Computed values

Crystal  Symmetry  System  Method  Remark  Result
adsorbed IrF6 on Ir(211)  -  -  detailed balance with unit sticking on RPBE//rev-vdW-DF2  the same calculation in rev-vdW-DF2 missed its lab check on binding energies; some starts fell apart, so it may be short-lived  log10 of the desorption rate constant in s⁻¹ (200 °C) -1.8; log10 of the desorption rate constant in s⁻¹ (300 °C) 1.3; log10 of the desorption rate constant in s⁻¹ (400 °C) 3.5
reaction Co(tmeda)(C2H5)Cl* + H* → Co(tmeda)Cl* + C2H6* on Al/Co-terminated CoAl(110)  -  tmeda: tetramethylethylenediamine  rev-vdW-DF2  this method missed its lab check; the program warned about an electronic state  activation barrier from the separately adsorbed reactants 1.14 eV
(Ca, V)-codoped w-AlN with Ca on 4.17% and V on 2.08% of cation sites  -  stress-free, single Al45Ca2VN48 special quasirandom structure, lowest-barrier path found without constraints for polarization reversal in 48 formula units  r2SCAN+rVV10  not checked against measurements  switching barrier 85.6 meV per formula unit
ordered Sc0.125Al0.875N  Cm  B(i) defect, alloy with an ordered atomic arrangement  r2SCAN with HSE06 band edges  a lower state may be missing; a charge may not be stable; a further charge may be stable  lowest stable charge -3 e
hydrogen-passivated silicon (001) surface with 2×1 periodicity  -  reaction AsH3(g) + H* → AsH2* + H2(g) (exchange with a surface group; the two bonds swap partners) at a surface Ge atom next to Si, 2.36 nm² supercell  transition-state theory on RPBE//r2SCAN+rVV10  not checked against measurements  log10 of the rate of crossing the barrier in s⁻¹ (from the gas at 1 Torr, per free site, 400 °C) -11.2; log10 of the rate of crossing the barrier in s⁻¹ (from the gas at 1 Torr, per free site, 600 °C) -7.8; log10 of the rate of crossing the barrier in s⁻¹ (from the gas at 1 Torr, per free site, 800 °C) -5.7; log10 of the rate of crossing the barrier in s⁻¹ (from the gas at 1 Torr, per free site, 1000 °C) -4.2
clean Ru(0001) surface  -  reaction RuCp2 → C10H9Ru* + H* (by C-H scission; RuCp2 = bis(cyclopentadienyl)ruthenium) at a full inhibitor layer of butanethiol (bound by BuSH → C4H9S* + ½ H2; 5.7 per nm²), less one molecule per cell,, 1.57 nm² periodic slab, gas held at 10 Pa  transition-state theory on r2SCAN+rVV10  not checked against measurements; an unconfirmed saddle; assumes that the H is carried off; with estimated vibrations  log10 of the net rate per site in s⁻¹, ignoring competing reactions (150 °C) -6.2; log10 of the net rate per site in s⁻¹, ignoring competing reactions (250 °C) -5.1; log10 of the net rate per site in s⁻¹, ignoring competing reactions (350 °C) -4.3
monoclinic P21/c ZrO2 with 18.8% cation-site Nd doping and 4.69% of O sites vacant for charge compensation  -  relaxed lattice parameters and positions (zero stress), one Zr26Nd6O61 SQS, no configurational averaging  HSE06  not checked against measurements  shortest edge of the pseudocubic cell 5.239 Å; middle edge of the pseudocubic cell 5.270 Å; longest edge of the pseudocubic cell 5.367 Å
the Nb adatom on Al-terminated D022 Al3Nb(001)  -  ideal cut, lowest-energy termination  r2SCAN + transition-state theory with r2SCAN vibrations  this method missed its lab check on pure metals' adatoms; its lowest form is Nb on Al's site plus Al adatom; uses lower magnetic states in which it wasn't relaxed; this ideal face wouldn't be stable in equilibrium  log10 of the defect's own diffusion coefficient in cm²/s at 300 °C -24.0; log10 of the surface mass-transport diffusivity δD in cm³/s at 100 °C (stoichiometric crystal) -56.5; log10 of the surface mass-transport diffusivity δD in cm³/s at 300 °C (stoichiometric crystal) -40.7; log10 of the surface mass-transport diffusivity δD in cm³/s at 400 °C (stoichiometric crystal) -36.3
the gas-phase reaction Sr(NEtMe)2 → Sr(NEtMe) + NEtMe  -  -  CCSD(T)//PBE0-D3(BJ)  not checked against measurements  bond dissociation enthalpy at 298 K 264.2 kJ/mol
monoclinic HfO2  P21/c  Zr on Hf's site next to interstitial N, charge -1, at a 3-fold site of O, C1 symmetry  r²SCAN  -  bond length N-O (at the defect) 1.502 Å; net spin moment 0 μB
non-crystalline AlF3  -  reaction Al* + 3 F* + 2 HNMe2(g) → Al vacancy + AlF(NMe2)2(g) + 2 HF(g) at a top Al atom (originally bonded to 5 F), 1.39 nm² supercell  ωB97M-V//r2SCAN+rVV10  r2SCAN+rVV10 missed its lab check on which materials etch; one site of one small amorphous model  overall reaction energy per atom removed 6.15 eV
polar orthorhombic (Pca21) Hf0.5Zr0.5O2 with Gd on 12.5% of the cation sites and compensating vacancies on 3.12% of the O sites  -  (111) film at +2% biaxial strain, one quasi-random Hf14Zr14Gd4O62 cell  r2SCAN+rVV10  the polar phase is strongly distorted  volume per cation site 35.01 Å³; mean polar displacement of the anions from their fluorite sites 0.208 Å; mean in-plane stress (positive if tensile) 5.2 GPa
IGZO  P2/m  W(In)–Va(Ga), Ga and Zn ordered in rows, charge +2, spin 1, on the In site with 6 O at a mean 2.19 Å, about C1 symmetry, nucleus: W with 7 O at 1.79 to 2.44 Å, part of the defect, 4.5 Å from the atom with the most spin  DD-PBE0 on HSE06 geometries  -  net spin on the atom (in its Voronoi cell) 0.000 electrons
electron-impact cracking of Co(CO)2(NO) gas to Co(CO)2⁺ + NO + 2e⁻  -  -  ωB97M-V//ωB97X-D3(BJ)  not checked against measurements; unsure, as CCSD(T) disagrees; spin-contaminated  thermochemical threshold energy at 0 K 8.16 eV
Al(CH3)2* dissociation into Al(CH3)* and CH3* on the Al/Sc-terminated Al3Sc(111) surface  -  -  rev-vdW-DF2  this method puts whole depositions too far uphill  reaction energy (each species adsorbed separately) 0.06 eV
aqueous-phase Ge–H bond cleavage by H2O in a GeH2(GeH3)–H cluster representing germanium  -  adduct-free direct route in pure H₂O, 3 explicit waters in addition to the reactants  ωB97M-V/C-PCM//B3LYP-D4  this method missed its lab check; ωB97M-V's barriers for Ge and SiGe are far above those from measured etch rates  Gibbs energy barrier at 25 °C (largest rise from the reactants or any minimum reached first) 200.4 kJ/mol; log10 of the Eyring rate per bond in s⁻¹ (25 °C, in pure water) -22.3
Ga-site Sn near the a-SiO2/a-InGaZnO4 interface  -  2.6 Å from interface 1 on the amorphous InGaZnO4 side  HISS  one site in one model; shallow levels aren't counted  stable charge across the gap of amorphous InGaZnO4 1 e
polar orthorhombic ZrO2 (space group Pca2₁)  -  (001) orientation, -3% biaxial strain, uniform P reversal, SA pathway (O across the cation planes) via Pbcm  HSE06 on r2SCAN+rVV10 geometries  -  calculated band gap (at the transition state) 5.28 eV
polar o-Hf0.5Zr0.5O2 co-doped on the cation sublattice with Y (3.12%) and Ta (3.12%)  -  relaxed lattice parameters and positions (zero stress), one Hf15Zr15YTaO64 SQS, no configurational averaging  HSE06  not checked against measurements  Hill bulk modulus 210 GPa; Hill shear modulus 112 GPa
dissociation of adsorbed N2O into adsorbed NO and N on Rh(111)  -  -  harmonic transition-state theory on RPBE//rev-vdW-DF2  the reactant is unbound in this method, so this means little  log10 of the forward rate constant in s⁻¹ (200 °C) 8.9; log10 of the forward rate constant in s⁻¹ (300 °C) 9.6; log10 of the forward rate constant in s⁻¹ (400 °C) 10.0
dissociation of adsorbed CHNH2 into adsorbed CNH2 and H on W(110)  -  -  r2SCAN+rVV10//rev-vdW-DF2  not checked against measurements  reaction energy (each species adsorbed separately) -0.71 eV
amorphous oxide with a metal composition of In:Ga:Zn = 1:3:2  -  Ga atom (bonded to 4 O at 1.84 to 1.94 Å), no defects, quench #1  r²SCAN  such values missed their lab check; a learned potential made the glass  quadrupole coupling C_Q of ⁷¹Ga 16.5 MHz; field-gradient asymmetry η 0.27
protonolysis reaction RhH(CO)4(g) + HCOOH(g) → Rh(HCOO)(CO)4(g) + H2(g)  -  -  ωB97X-D3(BJ)  -  Rh-O distance (new bond in the first product) 2.04 Å; Rh-O Mayer bond order (new bond in the first product) 0.62; Hirshfeld charge on the Rh in the first product 0.27 e; H-H distance (new bond in the second product) 0.76 Å; H-H Mayer bond order (new bond in the second product) 1.00
single gas-phase pair of neutral Be and Mo atoms  -  lowest electronic state identified  scalar-relativistic r2SCAN  -  highest occupied orbital energy (0.1 Å apart) -4.45 eV; highest occupied orbital energy (0.125 Å apart) -4.52 eV; highest occupied orbital energy (0.15 Å apart) -4.58 eV; highest occupied orbital energy (0.2 Å apart) -4.69 eV; highest occupied orbital energy (0.25 Å apart) -4.71 eV; highest occupied orbital energy (0.3 Å apart) -3.73 eV